DFT results

an O vacancy with added H near the interface of SiO2 on the polar faces of GaN, 2.5 Å into the amorphous SiO2 from interface 1, the Ga face, (0001), of GaN against SiO2 by HSE06 hybrid DFT (remark: one site in one model; a metastable level; the passivant doesn't stay bonded at the defect; the defect moves or rebonds away from this site; this method missed its lab check) → thermodynamic charge-state transition energy (+3/+2) from the valence band top of GaN 2.74 eV